First-principles data

| Formula | Case | Method | Remark | Highest harmonic wavenumber of H [cm-1] | Bader charge of the hydrogen atom [e] |
|---|---|---|---|---|---|
| interstitial H in amorphous In2O3 (in cells of 150 atoms) | -1 charge state, H–In bond lengths 1.92 Å and 1.95 Å, shortest H···O distance 2.38 Å | r²SCAN | a learned potential made the glass; this method's wavenumbers just missed their lab check | 1340 | -0.46 |